Computed values

Crystal & Space group & System & Functional & Remark & Result \\
\hline
hafnium palladium nitride (Hf3PdN) & Cmcm & (010)-oriented surface & r2SCAN & - & work function 4.51 eV \\
La36W5SbO72 & P-1 & - & r2SCAN & the magnetic order is undecided & largest atomic moment 0.03 μB; magnetisation 0.01 T; size of the spin polarisation at Fermi level 48 % \\
sodium calcium bromide (NaCaBr3) & R-3 & (0001)-oriented surface & band alignment in G0W0 (on r2SCAN's bands) & - & ionisation energy by G0W0 at the most stable face 10.48 eV; electron affinity by G0W0 3.04 eV \\
lanthanum hafnium titanium oxide (La24HfTi11O60) & Pm & - & HSE06 & - & computed band gap with spin-orbit coupling 5.13 eV \\
Ag8Hg16In7NbSe32 & P1 & - & r2SCAN+rVV10 & - & bulk modulus 43 GPa \\
cesium calcium hydride (Cs2CaH4) & I4/mmm & - & r2SCAN+rVV10 & - & volume 22.7 Å³/atom \\
Bi2SbSe3 & P-3m1 & - & r2SCAN & - & volume 30.9 Å³/atom \\
Ti4Hg2N & Fd-3m & - & r2SCAN+rVV10 & - & volume 15.5 Å³/atom \\
calcite-type InBO3 & R-3c & - & HSE06 with spin-orbit coupling where it matters, at 300 K & - & density-of-states mass of the electrons in HSE06 0.47 mₑ \\
barium gold oxide (BaAuO2) & C2/m & - & r2SCAN, without spin-orbit coupling, over all directions & - & mean electron mass 1.66 m_e \\
BiCu4Rh3(SO4)8 & C2/m & - & HSE06 & - & computed band gap with spin-orbit coupling 1.73 eV; density 3.83 g/cm³; energy above competing phases 56 meV/atom \\
hafnium nitride (Hf4N5) & I4/m & - & r2SCAN & - & volume 12.5 Å³/atom \\